We ran r²SCAN shifted to the HSE06 gap on Ag5IO6 (R-3c) and found that its calculated onset above band gap is 0.36 eV, its onset of direct absorption at 10 per μm is 2.57 eV, its direct absorption at 589 nm is 5.7 per μm and its efficiency of an ideal solar cell 0.5 μm thick by direct absorption is 22.9 %.
We ran r²SCAN+rVV10 shifted to the HSE06 gap on RbLiWS₄ (P2₁/m, No. 11) and found that its calculated onset above band gap is 0.32 eV, its onset of direct absorption at 10 per μm is 3.02 eV, its direct absorption at 589 nm is 0.00 per μm and its efficiency of an ideal solar cell 0.5 μm thick by direct absorption is 7.3 %.
When BaSnS₂ (Pnma, No. 62) is calculated with r²SCAN+rVV10 shifted to the HSE06 gap, the calculated onset above band gap is 0.14 eV, the onset of direct absorption at 10 per μm is 2.63 eV, the direct absorption at 589 nm is 1.8 per μm and the efficiency of an ideal solar cell 0.5 μm thick by direct absorption is 20.0 %.
We ran r²SCAN+rVV10 shifted to the HSE06 gap on AlTe (aluminum monotelluride) (C2/m, No. 12) and found that its calculated onset above band gap is 0.79 eV, its onset of direct absorption at 10 per μm is 3.19 eV, its direct absorption at 589 nm is 0.59 per μm and its efficiency of an ideal solar cell 0.5 μm thick by direct absorption is 11.3 %.
When Hf₂ZrNi₄Sb₄ (I4̄2m, No. 121) is calculated with r²SCAN shifted to the HSE06 gap, the calculated onset above band gap is 0.43 eV, the onset of direct absorption at 10 per μm is 1.69 eV, the direct absorption at 589 nm is 44 per μm and the efficiency of an ideal solar cell 0.5 μm thick by direct absorption is 18.9 %.
We ran r²SCAN shifted to the HSE06 gap + SOC on FrScPo₂ (P6₃/mmc, No. 194) and found that its calculated onset above band gap is 0.34 eV, its onset of direct absorption at 10 per μm is 1.36 eV, its direct absorption at 589 nm is 24 per μm and its efficiency of an ideal solar cell 0.5 μm thick by direct absorption is 13.8 %.
We ran r²SCAN shifted to the HSE06 gap on IrAsP (P2₁/c, No. 14) and found that its calculated onset above band gap is 0.50 eV, its onset of direct absorption at 10 per μm is 2.17 eV, its direct absorption at 589 nm is 7.0 per μm and its efficiency of an ideal solar cell 0.5 μm thick by direct absorption is 17.7 %.
When Ba3Sc2O5Te (P4/mmm) is calculated with r²SCAN shifted to the HSE06 gap, the calculated onset above band gap is 0.32 eV, the onset of direct absorption at 10 per μm is 4.21 eV, the direct absorption at 589 nm is 0.00 per μm and the efficiency of an ideal solar cell 0.5 μm thick by direct absorption is 4.7 %.
We ran r²SCAN+rVV10 shifted to the HSE06 gap on Ba3AlSb3 (Cmce) and found that its calculated onset above band gap is 0.22 eV, its onset of direct absorption at 10 per μm is 1.75 eV, its direct absorption at 589 nm is 18 per μm and its efficiency of an ideal solar cell 0.5 μm thick by direct absorption is 25.6 %.
When Sr2HoPaBi4 (P2/m) is calculated with r²SCAN+rVV10 shifted to the HSE06 gap (remark: 4f levels left out), the calculated onset above band gap is 0.10 eV, the onset of direct absorption at 10 per μm is 1.06 eV, the direct absorption at 589 nm is 44 per μm and the efficiency of an ideal solar cell 0.5 μm thick by direct absorption is 9.9 %.
When CaYCuSe₃ (P2₁/m, No. 11) is calculated with r²SCAN shifted to the HSE06 gap, the calculated onset above band gap is 0.84 eV, the onset of direct absorption at 10 per μm is 3.27 eV, the direct absorption at 589 nm is 0.36 per μm and the efficiency of an ideal solar cell 0.5 μm thick by direct absorption is 10.7 %.
We ran r²SCAN+rVV10 shifted to the HSE06 gap on Cs₃CeHo₂Te₆ (C2/m, No. 12) (remark: 4f levels left out) and found that its calculated onset above band gap is 1.07 eV, its onset of direct absorption at 10 per μm is 3.57 eV, its direct absorption at 589 nm is 0.00 per μm and its efficiency of an ideal solar cell 0.5 μm thick by direct absorption is 4.8 %.
We ran r²SCAN shifted to the HSE06 gap on Pd₃(AsO₄)₂ (P1̄, No. 2) and found that its calculated onset above band gap is 0.06 eV, its onset of direct absorption at 10 per μm is 3.36 eV, its direct absorption at 589 nm is 0.00 per μm and its efficiency of an ideal solar cell 0.5 μm thick by direct absorption is 10.3 %.
We ran r²SCAN+U shifted to the HSE06 gap on AgFeV₂O₇ (P1̄, No. 2) and found that its calculated onset above band gap is 0.09 eV, its onset of direct absorption at 10 per μm is 3.66 eV, its direct absorption at 589 nm is 0.00 per μm and its efficiency of an ideal solar cell 0.5 μm thick by direct absorption is 7.4 %.
When FeGe₄P₄ (P1, No. 1) is calculated with r²SCAN shifted to the HSE06 gap, the calculated onset above band gap is 0.27 eV, the onset of direct absorption at 10 per μm is 2.47 eV, the direct absorption at 589 nm is 3.3 per μm and the efficiency of an ideal solar cell 0.5 μm thick by direct absorption is 20.2 %.
When InSnMoO₆ (P4₂nm, No. 102) is calculated with r²SCAN+U shifted to the HSE06 gap, the calculated onset above band gap is 0.88 eV, the onset of direct absorption at 10 per μm is 3.45 eV, the direct absorption at 589 nm is 0.00 per μm and the efficiency of an ideal solar cell 0.5 μm thick by direct absorption is 6.2 %.
We ran r²SCAN shifted to the HSE06 gap on NiGa2Se4 (P1) and found that its calculated onset above band gap is 0.08 eV, its onset of direct absorption at 10 per μm is 2.09 eV, its direct absorption at 589 nm is 11 per μm and its efficiency of an ideal solar cell 0.5 μm thick by direct absorption is 22.3 %.
When Co15O28 (P-1) is calculated with r²SCAN+U shifted to the HSE06 gap, the calculated onset above band gap is 0.02 eV, the onset of direct absorption at 10 per μm is 2.49 eV, the direct absorption at 589 nm is 2.1 per μm and the efficiency of an ideal solar cell 0.5 μm thick by direct absorption is 20.9 %.
We ran r²SCAN+rVV10 shifted to the HSE06 gap on K4Tb3ErSe8 (R-3m) (remark: 4f levels left out) and found that its calculated onset above band gap is 0.78 eV, its onset of direct absorption at 10 per μm is 3.57 eV, its direct absorption at 589 nm is 0.00 per μm and its efficiency of an ideal solar cell 0.5 μm thick by direct absorption is 1.3 %.
We ran r²SCAN+rVV10 shifted to the HSE06 gap on C₂₄H₂₈N₂ (P1̄, No. 2) and found that its calculated onset above band gap is 0.19 eV, its onset of direct absorption at 10 per μm is 2.64 eV, its direct absorption at 589 nm is 0.00 per μm and its efficiency of an ideal solar cell 0.5 μm thick by direct absorption is 9.5 %.
When Na₂V₃SeS₆ (Amm2, No. 38) is calculated with r²SCAN shifted to the HSE06 gap, the calculated onset above band gap is 0.23 eV, the onset of direct absorption at 10 per μm is 1.25 eV, the direct absorption at 589 nm is 33 per μm and the efficiency of an ideal solar cell 0.5 μm thick by direct absorption is 23.8 %.
We ran r²SCAN+rVV10 shifted to the HSE06 gap on Tl₂S₅ (thallium pentasulfide) (P2₁2₁2₁, No. 19) and found that its calculated onset above band gap is 0.16 eV, its onset of direct absorption at 10 per μm is 2.68 eV, its direct absorption at 589 nm is 0.00 per μm and its efficiency of an ideal solar cell 0.5 μm thick by direct absorption is 10.6 %.
We ran r²SCAN+rVV10 shifted to the HSE06 gap on PbBi2Po4 (R-3m) and found that its calculated onset above band gap is 0.39 eV, its onset of direct absorption at 10 per μm is 1.01 eV, its direct absorption at 589 nm is 150 per μm and its efficiency of an ideal solar cell 0.5 μm thick by direct absorption is 2.8 %.
When SrZnAsO (P3̄m1, No. 164) is calculated with r²SCAN shifted to the HSE06 gap, the calculated onset above band gap is 1.51 eV, the onset of direct absorption at 10 per μm is 2.47 eV, the direct absorption at 589 nm is 0.45 per μm and the efficiency of an ideal solar cell 0.5 μm thick by direct absorption is 10.2 %.